Calculated properties

Task: estimate the r2SCAN+rVV10 result for tetrakis(dimethylamido)hafnium adsorbed on β-Si3N4(0001) with 6.0 Cl and 6.0 NH per nm² (1.50 nm² cell) (remark: not checked against measurements).
Answer: adsorption energy for molecular (undissociated) adsorption, negative if favorable -0.61 eV

Q: What does r2SCAN+rVV10 give for MoF6 adsorbed on clean NiSi(010) (Pnma setting, b the shortest axis) (1.13 nm² surface unit cell) (remark: not checked against measurements; a lower, reacted state exists; the adsorbed molecule has a nearly broken bond; the slab has a lower form)?
A: The adsorption energy for molecular (undissociated) adsorption, negative if favorable is -3.54 eV.

Task: estimate the rev-vdW-DF2//r2SCAN+rVV10 result for trimethylgallium adsorbed on a full inhibitor layer of butanethiol (bound by BuSH → C4H9S* + ½ H2; 5.6 per nm²), less one molecule per cell, on bare TiN(100) (1.78 nm² cell) (remark: not checked against measurements; the reference layer relaxed to a lower form).
Answer: adsorption energy for molecular (undissociated) adsorption, negative if favorable -0.37 eV

Q: What does optB88-vdW//r2SCAN+rVV10 give for Mo(CO)6 adsorbed on a full inhibitor layer of hexanethiol (bound by HexSH → C6H13S* + ½ H2; 5.9 per nm²), less one molecule per cell, on bare Mo(110) (1.54 nm² cell) (remark: not checked against measurements; the reference layer relaxed to a lower form)?
A: The adsorption energy for molecular (undissociated) adsorption, negative if favorable is -0.46 eV.

Task: estimate the optB88-vdW//r2SCAN+rVV10 result for HfCl4 adsorbed on a full inhibitor layer of octylphosphonic acid (bound by OctPO3H2 → PC8H18O3* + ½ H2; 5.4 per nm²) on bare (111) face of copper (1.48 nm² surface unit cell) (remark: not checked against measurements).
Answer: adsorption energy for molecular (undissociated) adsorption, negative if favorable -0.44 eV

Task: estimate the rev-vdW-DF2//r2SCAN+rVV10 result for H2O adsorbed on a full inhibitor layer of methanethiol (bound by MeSH → CH3S* + ½ H2; 6.3 per nm²) on bare (0001) face of ruthenium (1.57 nm² surface unit cell) (remark: r2SCAN+rVV10 missed its lab check on layers' densities and losses).
Answer: adsorption energy for molecular (undissociated) adsorption, negative if favorable -0.46 eV

Task: estimate the optB88-vdW//r2SCAN+rVV10 result for HfCl4 adsorbed on a full inhibitor layer of butanoic acid (bound by nPrCOOH + OH* → C4H7O2* + H2O; 5.0 per nm²) on a-HfO2 slab with 6.7 surface OH per nm² (1.19 nm² surface unit cell) (remark: not checked against measurements; one patch of a glass that a learned potential made).
Answer: adsorption energy for molecular (undissociated) adsorption, negative if favorable -0.63 eV

Task: estimate the RPBE//r2SCAN+rVV10 result for trichloro(cyclopentadienyl)hafnium adsorbed on OH-terminated disordered RuO2 layer on Ru(0001) at 3.8 OH/nm², modelling native ruthenium oxide (1.57 nm² surface unit cell) (remark: not checked against measurements; a structure isn't fully relaxed; includes a change of the surface's moments; its electronic state is in doubt; one patch of a glass that a learned potential made).
Answer: adsorption energy for molecular (undissociated) adsorption, negative if favorable 0.32 eV

Task: estimate the ωB97M-V//r2SCAN+rVV10 result for tetrakis(tert-butoxo)hafnium adsorbed on a-InGaZnO4 slab with 6.9 surface OH per nm² (2.33 nm² surface unit cell) (remark: not checked against measurements; includes a rearrangement of the surface; one patch of a glass that a learned potential made; the adsorbed molecule has a nearly broken bond; the slab has a lower form).
Answer: adsorption energy for molecular (undissociated) adsorption, negative if favorable -2.87 eV

Task: estimate the ωB97M-V//r2SCAN+rVV10 result for HfCl4 adsorbed on a full inhibitor layer of phenol (bound by phenol + OH* → C6H5O* + H2O; 4.1 per nm²) on a-SiO2 slab with 4.1 surface OH per nm² (1.45 nm² surface unit cell) (remark: not checked against measurements; one patch of a glass that a learned potential made; the slab has a lower form).
Answer: adsorption energy for molecular (undissociated) adsorption, negative if favorable -0.64 eV

Task: estimate the HSE06-D3(BJ)//r2SCAN+rVV10 result for bis(ethylcyclopentadienyl)ruthenium adsorbed on a full inhibitor layer of aniline (bound by aniline + OH* → C6H6N* + H2O; 2.7 per nm²), less one molecule per cell, on model native oxide of Mo: a-MoO3, 4.1 OH nm⁻² (1.46 nm² surface unit cell) (remark: not checked against measurements; one patch of a glass that a learned potential made).
Answer: adsorption energy for molecular (undissociated) adsorption, negative if favorable -1.09 eV

Task: estimate the optB88-vdW//r2SCAN+rVV10 result for (1-ethyl-1,4-cyclohexadiene)(ethylbenzene)ruthenium adsorbed on Si(100)-(2×1), with one Cl on each dimer atom (1.18 nm² cell) (remark: not checked against measurements; an electron probably moves on adsorption; crowded by its periodic images).
Answer: adsorption energy for molecular (undissociated) adsorption, negative if favorable -0.97 eV